[r²SCAN] Hf6C2N3 (P-31m): density of states at the Fermi energy including spin-orbit interaction = 0.24 per eV per atom, cohesive energy with SOC = 7.37 eV/atom
[r²SCAN] PdGaSn (F-43m): density of states at the Fermi energy including spin-orbit interaction = 0.32 per eV per atom
[r2SCAN+rVV10] Y6MoSb2 (P-62m): density of states at the Fermi energy including spin-orbit interaction = 0.52 per eV per atom
[r²SCAN] TaMo2Fe9 (R-3m): density of states at the Fermi energy including spin-orbit interaction = 0.81 per eV per atom
[r²SCAN] PtCu7 (Fm-3m): density of states at the Fermi energy including spin-orbit interaction = 0.25 per eV per atom, cohesive energy with SOC = 4.14 eV/atom
[r2SCAN+rVV10] Y8AuTe4Se3 (R-3m): density of states at the Fermi energy including spin-orbit interaction = 0.49 per eV per atom
[r²SCAN] Ti2MoSn (Cmcm): density of states at the Fermi energy including spin-orbit interaction = 0.34 per eV per atom
[r²SCAN] ordered ZrSb0.25As0.5P0.25 (P-6m2): density of states at the Fermi energy including spin-orbit interaction = 0.28 per eV per atom
[r²SCAN] ZrIr6Zn5 (Cmmm): density of states at the Fermi energy including spin-orbit interaction = 0.40 per eV per atom, cohesive energy with SOC = 4.64 eV/atom
[r²SCAN] V2WRu5 (Pbam): density of states at the Fermi energy including spin-orbit interaction = 0.46 per eV per atom, cohesive energy with SOC = 6.07 eV/atom
[r²SCAN] YSc4Hf (Amm2): density of states at the Fermi energy including spin-orbit interaction = 1.19 per eV per atom, cohesive energy with SOC = 4.30 eV/atom
[r²SCAN] La6ZnSn2 (P-62m): density of states at the Fermi energy including spin-orbit interaction = 0.73 per eV per atom
[r²SCAN] Hf3Mo2Zn (Cmmm): density of states at the Fermi energy including spin-orbit interaction = 0.84 per eV per atom
[r²SCAN] LaRh2SnAs (P4/nmm): density of states at the Fermi energy including spin-orbit interaction = 0.41 per eV per atom
[r²SCAN] HfTaPd6 (P6_3/mmc): density of states at the Fermi energy including spin-orbit interaction = 0.31 per eV per atom
[r²SCAN] Ba4Ag3Sn (Pmm2): density of states at the Fermi energy including spin-orbit interaction = 0.66 per eV per atom
[r²SCAN] La3AgAl3Sn2 (P-62m): density of states at the Fermi energy including spin-orbit interaction = 0.44 per eV per atom
[r²SCAN] L12 TaRh3: density of states at the Fermi energy including spin-orbit interaction = 0.47 per eV per atom, cohesive energy with SOC = 6.47 eV/atom
[r²SCAN] Na3PuTi2S6 (C2/m): density of states at the Fermi energy including spin-orbit interaction = 0.11 per eV per atom
[r²SCAN] Mg5Pd2Sn4 (Pbam): density of states at the Fermi energy including spin-orbit interaction = 0.30 per eV per atom
[r2SCAN+rVV10] Sn2TeSe (R3m): density of states at the Fermi energy including spin-orbit interaction = 0.06 per eV per atom
[r²SCAN] MnPt5 (C2/m): density of states at the Fermi energy including spin-orbit interaction = 1.02 per eV per atom, cohesive energy with SOC = 5.13 eV/atom
[r2SCAN+rVV10] RhTiTe4 (C2/m): density of states at the Fermi energy including spin-orbit interaction = 0.40 per eV per atom
[r²SCAN] Mg6ZnSn (Amm2): density of states at the Fermi energy including spin-orbit interaction = 0.36 per eV per atom